Ti at the Σ5 (001) twist grain boundary in bcc Mo, Mo substitutional site, 1.7 Å off the boundary plane, 1 solute/0.99 nm² | r2SCAN (remark: this method missed its lab check) | solute segregation energy, referenced to a substitutional site in bulk Mo (negative values favour segregation): 0.24 eV